Calculated properties

We ran r²SCAN on CaLaCo2Ge4 [Amm2] and found that its electric field gradient Vzz at Ca is 0.79 ×10²¹ V/m², its quadrupole asymmetry parameter for calcium is 0.40, its absolute value of the nuclear quadrupole coupling constant of calcium is 0.779 MHz, its highest nuclear quadrupole resonance frequency of calcium is 0.164 MHz, its electric field gradient Vzz at La is 4.13 ×10²¹ V/m² and its quadrupole asymmetry parameter for lanthanum is 0.73.

When Ba2MgAu4Si3 [P-4m2] is calculated with r²SCAN, the bulk modulus K is 78 GPa.